InGaZnO₄ (amorphous, quench rate = 270 K/ps), Zn atom (bonded to 4 O at 1.89 to 2.07 Å), defect-free, quenched sample 2 / LAK on r²SCAN geometries (remark: such values missed their lab check; a learned potential made the glass) / quadrupole coupling C_Q of ⁶⁷Zn: 29.2 MHz
the reaction Al(CH3CH(CH2)CH3)3Br* + ScBr2* → Al(CH3CH(CH2)CH3)2Br* + Sc(CH3CH(CH2)CH3)Br2* on Al/Sc-terminated Al3Sc(111) / rev-vdW-DF2 (remark: this method puts whole depositions too far uphill) / reaction energy (each species adsorbed separately): -0.78 eV
C–C bond cleavage in star-shaped C4* to give CCC* + C* on the Rh(211) surface, star-C4: three bare carbon atoms around a fourth / r²SCAN+rVV10//rev-vdW-DF2 (remark: the same calculation in rev-vdW-DF2 missed its lab check; the slab's lower magnetic state isn't used) / activation barrier from the adsorbed reactant: 0.41 eV
gaseous Si(iPr)(NMe2)3 / PBE0-D3(BJ) / Si-C distance (centre to ligand): 1.888 Å / Si-N distance (centre to ligand): 1.730 Å / intrinsic atomic orbital charge on the central Si: 1.39 e / Bader charge on the central Si: 3.06 e
polar orthorhombic (Pca21) Hf0.5Zr0.5O2 with Sb on 12.5% of the cation sites and compensating vacancies on 3.12% of the O sites, stress-free, one quasi-random Hf14Zr14Sb4O62 cell, uniform polarization reversal with oxygen crossing the cation planes, through Pbcm / r²SCAN+rVV10 / mean travel of the anions relative to the cations: 0.788 Å / effective charge of an anion over its travel: -2.12 e
TaO(NH₂)₂⁺ + NH₂ dissociation channel of isolated TaO(NH₂)₃⁺ / ωB97M-V//ωB97X-D3(BJ) (remark: not checked against measurements) / dissociation energy at 0 K: 2.57 eV
CSi [F-43m, cubic], substitutional N on the Si site at the (111) intrinsic stacking fault, charge +1, relative to its site in the bulk on the polar fault's lower-energy side / r²SCAN (VASP) (remark: not checked against measurements; uncertain by about 0.01 eV from the potential step across the fault) / site energy (0.3 Å from the fault's middle towards the cation face, in hexagonal stacking): 0.141 eV / site energy (2.2 Å from the fault's middle towards the anion face, in hexagonal stacking): 0.278 eV / site energy (2.8 Å from the fault's middle towards the cation face, in cubic stacking): 0.002 eV / site energy (4.7 Å from the fault's middle towards the anion face, in cubic stacking): 0.259 eV / site energy (12.3 Å from the fault's middle towards the anion face, in cubic stacking): 0.245 eV
amorphous In-Ga-Zn-O (In:Ga:Zn = 1:1:4), O vacancy (charge +1; the missing O was bonded to 1 In and 2 Zn; nearest metals Zn at 1.6 Å, Zn at 1.7 Å, Zn at 2.7 Å, In at 3.0 Å and In at 3.1 Å) / HSE06 on r²SCAN geometries (remark: not checked against measurements; a learned potential made the glass; it may ionize in a larger cell; this form is never the stable one in HSE06) / standard deviation of the whole ESR pattern from In, Ga and H hyperfine splittings: 7.7 mT / standard deviation of the whole ESR pattern from In, Ga and H hyperfine splittings (without the nucleus that adds most): 5.7 mT / participation ratio of the spin (as a share of a cell of about 160 atoms): 0.046
the reaction CH3C* → CH2C* + H* on Si/Ti-terminated Ti5Si3(0001) / harmonic transition-state theory on rev-vdW-DF2 (remark: this method missed its lab check on barriers; the program warned about an electronic state; the barrier may be too low, as DFT didn't follow the whole path) / log10 of the forward rate constant in s⁻¹ (200 °C): 5.9 / log10 of the forward rate constant in s⁻¹ (300 °C): 7.2 / log10 of the forward rate constant in s⁻¹ (400 °C): 8.1 / log10 of the backward rate constant in s⁻¹ (300 °C, per site at unit coverages): -0.4
Si(111) whose top-layer Si atoms each carry one H, etch step (*Si)GeI3 + HF(g) → *SiH + GeI3F(g) (HF breaking the last Ge-Si back bond), 1.15 nm² cell / HSE06-D3(BJ)//r²SCAN+rVV10 (remark: r2SCAN+rVV10 missed its lab check on barriers) / activation barrier (from the adsorbed state): 2.62 eV / transition-state energy (relative to the separated reactants): 2.39 eV / reverse barrier (from the adsorbed products): 2.15 eV
Langmuir–Hinshelwood reaction between Mo(NH₂)(OH)* and H* giving Mo(NH₂)* and H₂O* on Mo/N-terminated beta-Mo₂N(001) / optB88-vdW//rev-vdW-DF2 (remark: the same calculation in rev-vdW-DF2 missed its lab check; the program warned about an electronic state; a much lower path may exist) / activation barrier from the separately adsorbed reactants: 2.42 eV
deprotonation of [TiOCl₂(H₂O)₃] to [TiOCl₂(OH)(H₂O)₂]⁻ and H⁺ in aqueous solution / PBE0-D3(BJ)/SMD//B3LYP-D4 with 12 explicit outer waters (remark: the same calculation in ωB97M-V/SMD missed its lab check; the method's mean absolute error on like measurements is 2.2 log units) / pKa at 25 °C: 4.2
interstitial O at the coincidence interface of tetragonal MoSi2(110) with N-terminated WC-type TaN(0001), one solute atom per 0.71 nm², matched at 4:9 surface cells, rotated by 0.1°, TaN strained by 2.8% and 2.5% / RPBE (remark: the same calculation in r2SCAN missed its lab check; an idealized interface, with no sites tried inside the TaN; the fracture surfaces are metastable) / Rice-Wang change in the work of separation per solute atom (negative if embrittling) (solute on the MoSi2 fracture surface): -0.68 eV
a parallel bilayer of BN in Ab Ab stacking, at +1% biaxial strain, sites lettered from the bottom, anions in capitals / rev-vdW-DF2 (remark: not checked against measurements; sensitive to the choice of valence shells) / energy relative to Ab Bc stacking: 26.97 meV per unit cell / interlayer spacing between the facing atomic planes: 3.574 Å
amorphous SiO₂ with a free OH density of 1.4 nm⁻², etch step (*O)3Si(OH) + HF(g) + H2O(g) → (*O)2SiF(OH) + *OH + H2O(g) (HF breaking the Si-O back bond, with H2O as the proton's relay), at the Si that starts bonded to O at 1.62, O at 1.63, O at 1.65 and O at 1.66 Å, whose 1.66 Å bond breaks, 1.45 nm² cell / r²SCAN+rVV10 (remark: this method missed its lab check on barriers; a lower adsorbed state, with the proton already passed, may exist; one patch of a glass that a learned potential made; one site of one small amorphous model; the surface is metastable, as it has a lower form) / activation barrier (from the adsorbed state): 0.45 eV
wurtzite GaN [P6₃mc, hexagonal], Cd dopant on a Ga site, charge -1, no free-carrier scattering, averaged over directions / HSE06 (partly with r²SCAN force constants) + T-matrix and Boltzmann transport (remark: the same calculation in r2SCAN missed its lab check on dopants that give free carriers; the defect's scattering is probably a little low) / lattice thermal conductivity at 300 K (1e17 defects/cm³): 238 W/(m K) / lattice thermal conductivity at 300 K (1e18 defects/cm³): 234 W/(m K) / lattice thermal conductivity at 300 K (1e19 defects/cm³): 206 W/(m K) / lattice thermal conductivity at 300 K (1e20 defects/cm³): 125 W/(m K) / lattice thermal conductivity at 300 K (1e21 defects/cm³): 50.9 W/(m K)
AsH₃ adsorbed on the bare (110) facet of Mo, coverage 0.89 per nm², intact / vdW-DF2 (remark: the same calculation in r2SCAN+rVV10 missed its lab check; at best metastable, as a reacted form is lower in r2SCAN+rVV10) / adsorption energy (negative if bound): -0.64 eV
the reaction C2H4* → CH2CH* + H* on Mo/Si-terminated tetragonal MoSi2(110) / harmonic transition-state theory on rev-vdW-DF2 (remark: this method missed its lab check on barriers) / log10 of the forward rate constant in s⁻¹ (200 °C): 8.3 / log10 of the forward rate constant in s⁻¹ (300 °C): 9.2 / log10 of the forward rate constant in s⁻¹ (400 °C): 9.8 / log10 of the backward rate constant in s⁻¹ (300 °C, per site at unit coverages): 9.3 / log10 of the reaction probability per collision from the gas (300 °C): 0.0
3-atom W cluster on W(110), with half a layer of O in threefold hollows (2×1), lowest form found, including any reaction with the surface / r²SCAN+rVV10 (remark: this method missed its lab check; it reacts with the surface, and a lower structure may well be missing) / binding energy per atom against isolated adatoms (positive if bound): 1.29 eV / energy per atom relative to the bulk metal: 1.24 eV / binding energy per atom against free atoms (positive if bound): 7.11 eV
IrSi [Pnma], (111) surface, outer planes as cut: Si/Ir/Ir/Si at depths of 0.0/0.8/1.1/1.9 Å, axes: 5.6 × 3.3 × 6.3 Å / optB88-vdW//rev-vdW-DF2 (remark: not checked against measurements; the surface reconstructs far from this termination) / surface energy: 2.25 J/m2
α-Al2O3 [R-3c], interstitial H next to interstitial H, charge +2, C1 symmetry, local vibrational mode: the 5th highest of 6, shared by the defect's H and H / r2SCAN meta-GGA / harmonic wavenumber: 1072 cm-1
reaction Ta(CH3C(CH2)(CH3)N)(N(CH3)2)3* → Ta(N(CH3)2)3* + CH3C(CH2)(CH3)N* on Si-terminated TaSi2(10-12) / harmonic transition-state theory on optB88-vdW//rev-vdW-DF2 (remark: the same calculation in rev-vdW-DF2 missed its lab check on barriers; the barrier may be far too high, as the path may not begin at the reactant's lowest pose) / log10 of the forward rate constant in s⁻¹ (200 °C): -10.0 / log10 of the forward rate constant in s⁻¹ (300 °C): -6.2 / log10 of the forward rate constant in s⁻¹ (400 °C): -3.5 / log10 of the backward rate constant in s⁻¹ (300 °C, per site at unit coverages): -18.4
cleavage of the Si-N bond in SiF₃-NHSiH₃ (a Si3N4 model cluster) by aqueous F⁻, 3 further explicit waters, etchant at 1 mol/L, associative path / ωB97M-V/SMD//B3LYP-D4 (remark: this method missed its lab check; ωB97M-V's Si-N barriers are far below those from measured etch rates) / Gibbs energy barrier at 25 °C (largest rise from the reactants or any minimum reached first): 49.8 kJ/mol / log10 of the Eyring rate per bond in s⁻¹ (25 °C, 1 mol/L of etchant): 4.1
perovskite BaZrO3, (001) film at +2% biaxial strain, space group Fmmm, pseudocubic axes a ≤ b / r²SCAN+rVV10 (remark: not checked against measurements) / lattice constant a: 4.278 Å / lattice constant b: 4.278 Å / lattice constant c: 4.150 Å / volume per formula unit: 75.94 Å³ / mean bond angle at the anions that join octahedra: 175.9 degrees
Ag₂AlLi [Fm-3m, cubic] / r²SCAN + spin-orbit coupling + Boltzmann transport (remark: the same calculation in r2SCAN missed its lab check) / phonon-limited resistivity at 295 K: 4.81 μΩ cm / phonon-limited resistivity at 373 K: 6.22 μΩ cm / phonon-limited resistivity at 673 K: 11.5 μΩ cm
amorphous In-Ga-Zn-O (In:Ga:Zn = 1:3:2), O atom (bonded to 2 Ga and 1 Zn; 2.84 Å from the defect) at an O vacancy holding one H (charge -1; as H on metal; the missing O was bonded to 3 Ga; nearest metals Ga at 1.6 Å, Ga at 1.8 Å, Ga at 2.1 Å, Ga at 3.4 Å and Ga at 3.6 Å) / r2SCAN meta-GGA (remark: not checked against measurements; a learned potential made the glass; metals trap two of the electrons, and in HSE06 such forms are almost never as stable as charge +1; without the cell's charged background, about 0.2 eV higher per unit of positive charge; with the core hole its sign may differ) / initial-state O 1s binding-energy shift (relative to its element's mean in the defect-free film): -0.53 eV / initial-state O 1s binding-energy shift (relative to the same atom without the defect): -0.27 eV
additional molybdenum atom in an amorphous SiOCN matrix containing 11% hydrogen, charge +3, mean over cells' lowest sites / r2SCAN meta-GGA (remark: the glass is a bond-switching model) / Bader charge of Mo: 1.87 e / net spin moment: 3 μB
amorphous Ga₂O₃ (a-Ga₂O₃), Ga atom (neighbours O at 1.80, 1.87, 1.89 and 1.90 Å; nearest metal Ga at 2.94 Å; 2.37 Å from the defect) at interstitial H (charge +1; as a hydroxyl; nearest metals Ga at 2.4 Å, Ga at 2.6 Å, Ga at 2.6 Å, Ga at 3.1 Å and Ga at 3.4 Å) / LAK ΔSCF on r²SCAN geometries (remark: not checked against measurements; a learned potential made the glass; includes a lasting rearrangement of the glass; without the cell's charged background, about 0.2 eV higher per unit of positive charge) / core-level Ga 2p binding-energy shift (relative to its element's mean in the defect-free film): 0.43 eV
adlayer of TaCp on N-terminated ε-TaN(10-11), 1.12 nm² cell / rev-vdW-DF2 / work function (3.6 per nm²): 3.76 eV / mean Bader charge per adsorbate (3.6 per nm²): 0.65 e / work function (4.5 per nm²): 3.37 eV / mean Bader charge per adsorbate (4.5 per nm²): 0.31 e
ZB AsGa, Co dopant on a Ga site, charge -1, 3 unpaired electrons, no free-carrier scattering, 1e20 defects/cm³ / r²SCAN + T-matrix and Boltzmann transport (remark: this method missed its lab check on dopants that give free carriers; the defect's scattering is probably a little low; leaves out scattering by the defect's spin or reorientation; the change in the bonds probably reaches beyond the atoms calculated) / reduction of the lattice thermal conductivity at 300 K: 11 % / added thermal resistivity at 300 K: 2.9 m K/kW
CTa [Fm-3m, cubic], bound O–vacancy pair, with the vacancy on the C site,, O next to 6 Ta, including the vacancy's formation, O taken from O2 gas, removed C referred to the pure element / RPBE on rescaled r²SCAN geometries (remark: not checked against measurements) / solution energy (without zero-point energy): -1.82 eV / solution energy (with zero-point energy from r2SCAN): -1.81 eV
gaseous acetic acid (AcOH), O atom (bonded to H and C), isolated molecule / r²SCAN+rVV10 / bond length O-H: 0.97 Å / bond length O-C: 1.36 Å